DFT results

When Zr₂S₃Se [No. 6] is calculated with HSE06+D3(BJ), the calculated smallest direct gap is 0.773 eV.
We ran DFT-PBEsol on CdSnN₂ [No. 122] and found that its calculated band gap is 0.00 eV.